Computed values

ωB97X-D3(BJ) run on gaseous Sr(allyl)2⁺, doublet, cation of: bis(allyl)strontium finished: Hirshfeld charge on the Sr atom = 0.93 e, least positive Hirshfeld charge on one allyl ligand = -0.24 e, most positive Hirshfeld charge on one allyl ligand = 0.31 e, Hirshfeld spin population on the Sr atom = 0.07, lowest Hirshfeld spin population on one allyl ligand = 0.00, highest Hirshfeld spin population on one allyl ligand = 0.93
ωB97X-D3(BJ) run on gaseous SrH2⁺, doublet, rearranged, cation of: strontium dihydride finished: Hirshfeld charge on the Sr atom = 0.92 e, Hirshfeld charge on each H atom = 0.04 e, Hirshfeld spin population on the Sr atom = 0.97, Hirshfeld spin population on each H atom = 0.01
ωB97X-D3(BJ) run on gaseous SrH2⁻, doublet, anion of: strontium dihydride finished: Hirshfeld charge on the Sr atom = -0.21 e, Hirshfeld charge on each H atom = -0.40 e, Hirshfeld spin population on the Sr atom = 0.95, Hirshfeld spin population on each H atom = 0.02
ωB97X-D3(BJ) run on gaseous SrMe2, name: dimethylstrontium finished: Hirshfeld charge on the Sr atom = 0.94 e, Hirshfeld charge on each methyl ligand = -0.47 e
ωB97X-D3(BJ) run on gaseous SrMe⁻, singlet, anion of: methylstrontium finished: Hirshfeld charge on the Sr atom = -0.42 e, Hirshfeld charge on the methyl ligand = -0.58 e
ωB97X-D3(BJ) run on gaseous Sr(O2CH)2, name: bis(formato)strontium finished: Hirshfeld charge on the Sr atom = 0.99 e, Hirshfeld charge on each formato ligand = -0.50 e
ωB97X-D3(BJ) run on gaseous Sr(C5Me5)2, name: bis(pentamethylcyclopentadienyl)strontium finished: Hirshfeld charge on the Sr atom = 0.64 e, Hirshfeld charge on each pentamethylcyclopentadienyl ligand = -0.32 e
ωB97X-D3(BJ) run on gaseous SrF⁺, singlet, cation of: strontium monofluoride finished: Hirshfeld charge on the Sr atom = 1.43 e, Hirshfeld charge on the F atom = -0.43 e